Simulation summary

Ba2Zr3S8 in C2/m, V(S)^× center
functional: r2SCAN+rVV10
change of the net moment by a vacancy: 0.00 μB